Pb replacing Hf in monoclinic hafnium oxide (N↑ − N↓ equivalent to 1 μB at q = -1 and 0 μB at q = -2) was studied in HSE06 hybrid DFT (remark: one charge is never the lowest (negative U); the host also self-traps holes; such energies were too low in their lab check), where its classical (Franck-Condon) emission energy for radiative hole capture at charge -2 equals 2.07 eV and its Franck-Condon photoionization energy for hole release from charge -1 equals 4.15 eV.